DFT results

| formula | symmetry | method | result |
|---|---|---|---|
| Y2Tc2O7 | Fd-3m | r2SCAN | shear modulus G 102 GPa; E-modulus 261 GPa |
| KYO2 | R-3m | r²SCAN+rVV10 | magnetic moment per atom 0.0 μB per atom |